compound & system & method & remark & stable charge state q at E$_{F}$ = E$_{V}$ (InP) [e] & thermodynamically stable charge state at E$_{F}$ = E$_{CBM}$ in InP [e] \\
\hline
vacancy on the P site near the interface of Al$_{2}$O$_{3}$ and In-terminated InP (001) & 4.9 Å into the InP from interface 2, the lower cation-terminated (001) face of InP against Al2O3, at a site bonded to 4 In & TASK & one site in one model; shallow levels aren't counted & 1 & -1 \\